Calculated properties

| formula | space group | functional | remark | result |
|---|---|---|---|---|
| triclinic C₂₀H₃₂CdN₄O₆S₂ | P-1 | r2SCAN+rVV10 | - | elastic constant C45 2.3 GPa; elastic constant C46 1.8 GPa; elastic constant C56 -1.7 GPa |
| double perovskite Gd₂O₆TiZn | - | r2SCAN meta-GGA | - | average Gd Bader charge 2.17 e; average Zn Bader charge 1.36 e; average Ti Bader charge 2.31 e; average O Bader charge -1.33 e |
| tetragonal BiTaTi₂ | P4/mmm | r2SCAN meta-GGA | - | ε_1 at 633 nm 6.1; absorptive part ε_2 of the complex permittivity for 633 nm light 22 |
| ScNi5 | F-43m | r2SCAN meta-GGA | - | elastic constant C11 276 GPa; elastic constant C12 124 GPa; elastic constant C44 95.0 GPa |
| rhombohedral Ir₃NiSc₂ | R-3m | r2SCAN meta-GGA | - | unscreened plasma energy of the conduction electrons 3.84 eV; position of the lowest plasmon resonance 22.05 eV; localized surface plasmon resonance quality factor −ε_1/ε_2 at 633 nm 0.23; fraction of incident sunlight absorbed by an opaque specimen 34 %; visible light transmittance of a 10 nm film 14 %; energy width ΔE of the hyperbolic window 0.00 eV |
| hexagonal Cd₂Ni₆O₁₈PbTe₃ | P6₃/m | r2SCAN+U shifted to the HSE06 gap | - | RI (long-wavelength limit) 2.08; electronic dielectric constant 4.31; real refractive index (589 nm) 2.13; long-wavelength birefringence 0.016; Δn at 589 nm 0.012; ν_d 26 |
| monoclinic ClNaO₂Se | P2₁/m | r2SCAN meta-GGA | - | ΔE(VB1–VB2) 0.02 eV |
| trigonal Br₇Mn₃S | P3 | r2SCAN+U+rVV10 shifted to the HSE06 gap | - | refractive index for 589 nm light polarised normal to the c axis 1.18; real part of the refractive index for E ∥ c at 589 nm 1.24 |
| monoclinic Ca₃Pt₂Sr₂ | C2/m | r2SCAN meta-GGA | - | mean Sr Bader volume 25.2 Å3; mean Ca Bader volume 23.3 Å3; mean Pt Bader volume 49.7 Å3 |
| cubic F₆Ni₃O₆Sb₄ | I-43m | r2SCAN+U | - | Ni 3d electron count per atom (filled states) 8.2; Ni 3d-band center vs. VBM (occupied states) -1.80 eV; Sb 5s electron count per atom (filled states) 1.5; Sb 5s-band center vs. VBM (occupied states) -5.40 eV; Sb 5p electron count per atom (filled states) 1.5; Sb 5p-band center vs. VBM (occupied states) -2.97 eV |
| orthorhombic BaGe₂In | Pnma | r2SCAN meta-GGA | - | In quadrupolar coupling constant C_Q (absolute value) 201 MHz; highest pure quadrupole resonance frequency of indium 33.4 MHz |
| hexagonal HfNSnZr | P-6m2 | r2SCAN meta-GGA | - | Zr quadrupolar coupling constant C_Q (absolute value) 9.49 MHz; highest pure quadrupole resonance frequency of zirconium 2.85 MHz; electric field gradient V_zz at N -0.12 ×10²¹ V/m²; η of the EFG at N 0.00; N quadrupolar coupling constant C_Q (absolute value) 0.061 MHz; highest pure quadrupole resonance frequency of nitrogen 0.046 MHz |
| tetragonal Ag₃Ba₂Ga₅ | P-4m2 | r2SCAN meta-GGA | - | average Ba Bader charge 1.26 e; average Ag Bader charge -0.43 e; average Ga Bader charge -0.25 e |
| monoclinic Ga₂GePd₈ | C2/m | r2SCAN meta-GGA | - | electric field gradient V_zz at Ga 2.93 ×10²¹ V/m²; η of the EFG at Ga 0.03; Ga quadrupolar coupling constant C_Q (absolute value) 12.1 MHz; highest pure quadrupole resonance frequency of gallium 6.07 MHz; electric field gradient V_zz at Ge -1.72 ×10²¹ V/m²; η of the EFG at Ge 0.84 |
| orthorhombic GeSe₃Sn₂ | Immm | r2SCAN+rVV10 | metallic, and in good metals electrons carry most of the heat | Pugh's ductility index (B/G) 1.67; longitudinal elastic wave velocity (v_l) 4.17 km s⁻¹; transverse acoustic velocity 2.40 km s⁻¹; Debye velocity 2.67 km s⁻¹; θ_D 271 K; minimum phonon thermal conductivity 0.58 W/(m·K) |
| tetragonal Al₄Ir₃La₂Pd | P-4m2 | r2SCAN meta-GGA | - | orbital-resolved DOS at E_F for La 5d (eV⁻¹ per La atom) 0.81; orbital-resolved DOS at E_F for La 4f (eV⁻¹ per La atom) 0.096; orbital-resolved DOS at E_F for Ir 5d (eV⁻¹ per Ir atom) 0.44; orbital-resolved DOS at E_F for Pd 4d (eV⁻¹ per Pd atom) 0.17; orbital-resolved DOS at E_F for Al 3p (eV⁻¹ per Al atom) 0.50 |
| trigonal CoMgO₆Te | P-31c | r2SCAN+U | - | Co quadrupolar coupling constant C_Q (absolute value) 138 MHz; highest pure quadrupole resonance frequency of cobalt 29.6 MHz; electric field gradient V_zz at Te 5.27 ×10²¹ V/m²; η of the EFG at Te 0.00; electric field gradient V_zz at O -12.4 ×10²¹ V/m²; η of the EFG at O 0.49 |
| LiNiIrF6 | P42nm | r2SCAN+U | - | density-of-states mass of conduction electrons 15 m_0; effective density of states for electrons at T = 300 K 1.5e+21 cm⁻³; energy distance to the next-lowest conduction band with the same spin orientation 0.00 eV; hole effective mass 16 m_0; m*_DOS,h 10 m_0; effective density of states in the valence band at 300 K 8.3e+20 cm⁻³ |
| monoclinic Br₈Li₂Pb₃ | C2/m | r2SCAN+rVV10 shifted to the HSE06 gap | - | RI (long-wavelength limit) 2.05; electronic dielectric constant 4.22; real refractive index (589 nm) 2.14; long-wavelength birefringence 0.035; Δn at 589 nm 0.039; ν_d 17 |
| trigonal Cl₉LiMn₂Tl₃ | P-3m1 | r2SCAN meta-GGA | - | mean Mn spin magnetic moment including the spin polarization it induces 4.49 μB |
| triclinic C₁₂H₁₄CoN₄O₆ | P-1 | r2SCAN+rVV10 | - | ΔE_hull 177 meV atom⁻¹; cohesive energy E_c 4.91 eV per atom; mass density 1.81 g/cc |
| V5Fe | Cmmm | r2SCAN meta-GGA | - | V 3d electron count per atom (filled states) 4.0; occupied V 3d band center relative to the Fermi level -1.54 eV; Fe 3d electron count per atom (filled states) 6.9; occupied Fe 3d band center relative to the Fermi level -2.17 eV |
| triclinic AtS₄V | P-1 | HSE06 hybrid DFT | - | highest V on-site moment magnitude within atom-centered spheres 1.12 μB |
| BiAlSe3 | Ama2 | r2SCAN+rVV10 | - | electric field gradient V_zz at Bi -3.99 ×10²¹ V/m²; η of the EFG at Bi 0.71; Bi quadrupolar coupling constant C_Q (absolute value) 40.7 MHz; highest pure quadrupole resonance frequency of bismuth 6.50 MHz; electric field gradient V_zz at Al -2.03 ×10²¹ V/m²; η of the EFG at Al 0.43 |